Task: estimate the scalar-relativistic CCSD(T) result for an isolated pair of neutral Rb and Re atoms (lowest electronic state found, relative to the separate atoms) (remark: not checked against measurements).
Answer: interaction potential at an internuclear distance of 0.6 Å 1705.5 eV, interaction potential at an internuclear distance of 0.7 Å 969.7 eV, interaction potential at an internuclear distance of 0.8 Å 585.0 eV, interaction potential at an internuclear distance of 0.9 Å 363.8 eV and interaction potential at an internuclear distance of 1 Å 230.2 eV

Q: What does scalar-relativistic r2SCAN give for an isolated neutral As–Tc atom pair (pair energy minus the sum of the isolated-atom energies, lowest state found) (remark: not checked against measurements; r2SCAN's free Tc atom has a configuration that isn't the lowest in CCSD(T))?
A: The interaction potential at an internuclear distance of 1.6 Å is 7.291 eV, the interaction potential at an internuclear distance of 1.8 Å is 0.278 eV, the interaction potential at an internuclear distance of 2 Å is -2.245 eV and the interaction potential at an internuclear distance of 2.2 Å is -2.937 eV.

Q: What does scalar-relativistic PBE0 give for an isolated neutral Br–Os atom pair (pair energy minus the sum of the isolated-atom energies, lowest state found) (remark: not checked against measurements)?
A: The interaction potential at an internuclear distance of 0.8 Å is 550.7 eV, the interaction potential at an internuclear distance of 0.9 Å is 339.9 eV and the interaction potential at an internuclear distance of 1 Å is 212.6 eV.

Task: estimate the scalar-relativistic PBE0 result for an isolated neutral O–P atom pair (pair energy minus the sum of the isolated-atom energies, lowest state found) (remark: not checked against measurements).
Answer: interaction potential at an internuclear distance of 0.8 Å 67.98 eV, interaction potential at an internuclear distance of 0.9 Å 34.24 eV, interaction potential at an internuclear distance of 1 Å 14.78 eV, interaction potential at an internuclear distance of 1.1 Å 3.912 eV, interaction potential at an internuclear distance of 1.2 Å -1.892 eV and interaction potential at an internuclear distance of 1.3 Å -4.739 eV

Q: What does scalar-relativistic ωB97M-V give for an isolated neutral B–Ag atom pair (pair energy minus the sum of the isolated-atom energies, lowest state found) (remark: not checked against measurements)?
A: The interaction potential at an internuclear distance of 0.125 Å is 10715.3 eV, the interaction potential at an internuclear distance of 0.15 Å is 7781.1 eV, the interaction potential at an internuclear distance of 0.2 Å is 4606.6 eV, the interaction potential at an internuclear distance of 0.25 Å is 2925.0 eV, the interaction potential at an internuclear distance of 0.3 Å is 1922.4 eV and the interaction potential at an internuclear distance of 0.35 Å is 1308.5 eV.

Task: estimate the scalar-relativistic r2SCAN result for an isolated neutral C–Sn atom pair (pair energy minus the sum of the isolated-atom energies, lowest state found) (remark: not checked against measurements).
Answer: interaction potential at an internuclear distance of 1 Å 48.99 eV, interaction potential at an internuclear distance of 1.1 Å 30.55 eV, interaction potential at an internuclear distance of 1.2 Å 18.45 eV, interaction potential at an internuclear distance of 1.3 Å 10.44 eV, interaction potential at an internuclear distance of 1.4 Å 5.176 eV and interaction potential at an internuclear distance of 1.5 Å 1.823 eV

Task: estimate the scalar-relativistic LDA result for an isolated neutral N–Ir atom pair (pair energy minus the sum of the isolated-atom energies, lowest state found) (remark: not checked against measurements).
Answer: interaction potential at an internuclear distance of 0.2 Å 8440.0 eV, interaction potential at an internuclear distance of 0.25 Å 5184.2 eV, interaction potential at an internuclear distance of 0.3 Å 3374.0 eV, interaction potential at an internuclear distance of 0.35 Å 2259.0 eV, interaction potential at an internuclear distance of 0.4 Å 1558.9 eV and interaction potential at an internuclear distance of 0.45 Å 1108.5 eV

Q: What does scalar-relativistic PBE0 give for an isolated neutral Rh–Re atom pair (pair energy minus the sum of the isolated-atom energies, lowest state found) (remark: not checked against measurements; lacks spin-orbit coupling, which matters here)?
A: The interaction potential at an internuclear distance of 1.1 Å is 140.0 eV, the interaction potential at an internuclear distance of 1.2 Å is 83.81 eV, the interaction potential at an internuclear distance of 1.3 Å is 49.25 eV, the interaction potential at an internuclear distance of 1.4 Å is 28.11 eV, the interaction potential at an internuclear distance of 1.5 Å is 15.31 eV and the interaction potential at an internuclear distance of 1.6 Å is 7.693 eV.